Calculated properties

At the HSE06 (relaxed in HSE06) level, an interstitial O2 molecule in amorphous InGaZnO4 of low density (5.53 g/cm³) (at a site beside a void where it rests at charge 0 as a triplet O2 molecule, with O bonded to no metal, and O bonded to no metal, Fermi level at the conduction band minimum, against O2 gas) (remark: a learned potential made the glass; not checked against measurements, and a related check on crystals missed; without dispersion; one site in one model) shows a formation energy (charge -1) of -0.64 eV. According to PBE0-D3(BJ)//ωB97X-D3(BJ), the gas-phase dissociation GeMe3(OMe) → GeMe2(OMe) + CH3 (remark: not checked against measurements) has a bond dissociation energy at 0 K of 3.31 eV. At the r2SCAN+rVV10 level, a free-standing (-111) slab of monoclinic (P21/c) ZrO2 with 5 cation layers (with 5 adsorbed H2O per face in a 44 Å² surface unit cell) (remark: not checked against measurements; some molecules are loosely bound and turn easily; sensitive to the arrangement of H; the k-mesh can miss a band edge) shows an ionisation energy (mean of both faces) of 5.75 eV, an electron affinity (mean of both faces) of 1.53 eV and a calculated band gap (counting any surface states) of 4.23 eV. According to HSE06 on r2SCAN geometries, an O vacancy holding one H (charge 0; as H on metal; the missing O was bonded to 3 Ga; nearest metals Ga at 1.8 Å, Ga at 2.0 Å, Ga at 2.1 Å, Ga at 3.2 Å and Ga at 3.4 Å) in amorphous gallium zinc oxide with an atomic Ga:Zn ratio of 5:1 (remark: not checked against measurements; a learned potential made the glass; it may ionize in a larger cell; this form is never the stable one in HSE06) has a standard deviation of the whole ESR pattern from In, Ga and H hyperfine splittings of 190.0 mT, a standard deviation of the whole ESR pattern from In, Ga and H hyperfine splittings (without the nucleus that adds most) of 11.1 mT and a participation ratio of the spin (as a share of a cell of about 170 atoms) of 0.019. According to vdW-DF2, CpH adsorbed on bare Ir(111) (coverage 0.98 per nm², intact) (remark: the same calculation in r2SCAN+rVV10 missed its lab check) has an adsorption energy (negative if bound) of -0.96 eV. At the r2SCAN meta-GGA level, carbon trapped by the copper vacancy in Al2Cu in I4/mcm (carbon with 5 Al in its first coordination shell) shows a vibrational energy ħω of C in the fixed host (lowest of three modes) of 51 meV, a vibrational energy ħω of C in the fixed host (middle of three modes) of 63 meV and a vibrational energy ħω of C in the fixed host (highest of three modes) of 89 meV. According to r2SCAN meta-GGA, Hf replacing Al in wurtzite AlN in P63mc (charge +1, atom: Al with 4 N at 1.88 to 1.96 Å, 4.9 Å from the defect) has a Bader charge of Al (ground state) of 2.40 e and a change in the Bader charge of Al (from the perfect crystal) of 0.00 e. At the rev-vdW-DF2 level, the surface reaction WCl(ads) + H(ads) → W(ads) + HCl(ads) on W(110) (remark: this method missed its lab check; only an estimate, as no saddle converged; the top lies below the separated reactants or products) shows an activation barrier from the separately adsorbed reactants of 2.29 eV. At the B2GP-PLYP-D3(BJ)//ωB97X-D3(BJ) level, the gas-phase ion-pair formation e⁻ + InCl2(StBu) → InCl(StBu)⁺ + Cl⁻ + e⁻ (remark: not checked against measurements) shows a thermochemical threshold energy at 0 K of 7.27 eV. At the r2SCAN + Boltzmann transport with a constant mean free path level, Rh2SrP2 in I4/mmm (geometry optimized at the r²SCAN level) (remark: not checked against measurements) shows a transverse orbital magnetoresistance Δρ/ρ (averaged over three axes, with field times mean free path at 100 T nm) of 0.87 %, a transverse orbital magnetoresistance Δρ/ρ (averaged over three axes, with field times mean free path at 1000 T nm) of 32 %, a longitudinal orbital magnetoresistance Δρ/ρ (averaged over three axes, with field times mean free path at 100 T nm) of 0.27 % and a longitudinal orbital magnetoresistance Δρ/ρ (averaged over three axes, with field times mean free path at 1000 T nm) of 8.6 %. At the r2SCAN meta-GGA level, a Zn atom (bonded to 4 O; 3.07 Å from the defect) at interstitial H (charge -1; as H on metal; nearest metals Zn at 1.7 Å, In at 1.8 Å, In at 3.1 Å, Zn at 3.1 Å and In at 3.3 Å) in amorphous In-Zn oxide (In:Zn = 1:1) (remark: such values missed their lab check; a learned potential made the glass; usually not the lowest form at this charge; includes a lasting rearrangement of the glass; the sign means little, as η is near 1) shows a quadrupole coupling C_Q of ⁶⁷Zn of -17.1 MHz and a field-gradient asymmetry η of 0.97. According to PBEsol ΔSCF on r2SCAN geometries, a defect pair of Sn replacing Zn and Ga replacing Zn in B4 ZnO (charge +1, atom: Ga with 4 O at 1.84 to 1.87 Å, part of the defect) (remark: such values missed their lab check, which had only other elements) has a core-level Ga 2p binding-energy shift (relative to Ga on Zn's site at charge +1) of -0.10 eV. At the scalar-relativistic r2SCAN level, an isolated system of one neutral indium atom and one neutral xenon atom (lowest state identified, spin-unrestricted SCF) shows an expectation value of S² (1.4 Å apart) of 0.76, an expectation value of S² (1.5 Å apart) of 0.76, an expectation value of S² (1.6 Å apart) of 0.76, an expectation value of S² (1.8 Å apart) of 0.76, an expectation value of S² (2 Å apart) of 0.76 and an expectation value of S² (2.2 Å apart) of 0.76. At the r2SCAN-D4//ωB97X-D3(BJ) level, the gas-phase dissociative ionization e⁻ + WCl5(NCMe) → WCl4(NCMe)⁺ + Cl + 2 e⁻ (NCMe: acetonitrile) (remark: not checked against measurements) shows a thermochemical threshold energy at 0 K of 9.95 eV. According to RPBE//r2SCAN+rVV10, the etch step (*Si)2(*SiCl)SiCl + HCl(g) → (*Si)2SiCl2 + *SiHCl (HCl breaking the Si-Si dimer bond; biaxially strained by +2%) on Cl/Si(100)-(2×1) with Cl-Si-Si-Cl dimers (simulation cell of 1.23 nm²) (remark: not checked against measurements) has an adsorption energy before reaction (negative if bound) of 0.04 eV and a reaction energy (from the separated reactants to the product) of 0.59 eV. At the r2SCAN+rVV10 level, the Ruddlesden–Popper (RP) compound Sr4Ti3O10 ((001) film at +2% biaxial strain, space group Aea2, the ideal Ruddlesden-Popper cell's axes a ≤ b) (remark: not checked against measurements; the cell is polar, so this may be a frozen ferroelectric's response) shows an ionic polarization from formal charges of 16.3 μC/cm². According to RPBE//rev-vdW-DF2, an adlayer of NO on Mo/N-terminated β-Mo2N(001) (1.08 nm² cell) (remark: not checked against measurements; the surface itself rearranges) has a mean adsorption energy per adsorbate (negative if bound) (13.9 per nm²) of -1.60 eV, a mean adsorption energy per adsorbate (negative if bound) (14.8 per nm²) of -1.42 eV and a mean adsorption energy per adsorbate (negative if bound) (16.7 per nm²) of -1.14 eV. At the RPBE level, ZrIr in Cmcm (remark: not checked against measurements) shows a squared Drude plasma energy (along a) of 30.6 eV², a squared Drude plasma energy (along b) of 5.70 eV² and a squared Drude plasma energy (along c) of 13.6 eV². According to PBE0-D3(BJ), the gas-phase reaction V(NtBu)(OiPr)3 → V(NtBu)(OH)(OiPr)2 + propene has a magnitude of the transition state's imaginary frequency of 1565 cm-1, a C-H distance in the transition state (breaking bond) of 1.287 Å, a O-C distance in the transition state (breaking bond) of 2.085 Å and a O-H distance in the transition state (forming bond) of 1.380 Å. At the PBE0-D3(BJ)/SMD//B3LYP-D4 with 12 explicit outer waters level, the ionization of [TaO(OH)3(H2O)2] in water to its conjugate base [TaO(OH)4(H2O)]⁻ and H⁺ (remark: the same calculation in ωB97M-V/SMD missed its lab check; the method's mean absolute error on like measurements is 2.2 log units) shows a pKa at 25 °C of 6.8. At the harmonic transition-state theory on optB88-vdW//rev-vdW-DF2 level, Al(CH3)ClI* → AlClI* + CH3* on Al-terminated Al3Ti(110) (remark: the same calculation in rev-vdW-DF2 missed its lab check on barriers) shows a log10 of the forward rate constant in s⁻¹ (200 °C) of 8.5, a log10 of the forward rate constant in s⁻¹ (300 °C) of 9.1, a log10 of the forward rate constant in s⁻¹ (400 °C) of 9.6, a log10 of the backward rate constant in s⁻¹ (300 °C, per site at unit coverages) of 11.2 and a log10 of the reaction probability per collision from the gas (300 °C) of 0.0. According to DLPNO-CCSD(T)/CBS//B3LYP-D4 plus ωB97M-V/SMD solvation with no outer waters, the aqueous-phase ligand substitution [Cd(H2O)7]²⁺ + C6H4O2²⁻ → [Cd(C6H4O2)(H2O)3] + 4 H2O (ligand, in any protonation state: catecholate) (remark: the same calculation in ωB97M-V/SMD missed its lab check; the method's mean absolute error on like measurements is 9.5 log units) has a log10 of the binding constant at 25 °C of 24.5. According to DFT (PBEsol), the Si vacancy on the Si-terminated C49-TiSi2(110) surface (surface atoms displaced to the lowest-energy structure found in the as-cut cell) (remark: not checked against measurements; this form of the face wouldn't be stable in equilibrium) has an effective formation energy (against the bulk, stoichiometric crystal at 300 °C) of -0.12 eV. According to HSE06 ΔSCF on r2SCAN+rVV10 geometries, a C atom (in C6H15O3Si; bonded to 3 H and C; one of 3 alike) of the adsorbed product of the step O-H* + Si(OEt)4 → O-Si(OEt)3* + EtOH on OH-terminated α-cristobalite SiO2(101) bearing 4.9 single Si–OH groups per square nanometer (surface coverage 0.61 nm⁻²) (remark: not checked against measurements; the product may have lower forms) has a core-level C 1s binding-energy shift (relative to C bonded to 3 H and C in gaseous Si(OEt)4) of -0.08 eV.